Computed values

Calculations on the band of the antisymmetric C-H stretch of CH2 bonded to two C (mixed with the antisymmetric C-H stretch of CH3 bonded to C; one mode per cell) at the reacting site after the step O-H* + Si(nPr)(OMe)3 → O-Si(nPr)(OMe)2* + MeOH on α-cristobalite SiO2(101) slab bearing 4.9 single silanols (≡Si-OH) per square nanometer of surface (simulation cell of 1.6 nm²) with PBEsol (remark: the product may have lower forms) yield an average length of the stretching bonds of 1.105 Å.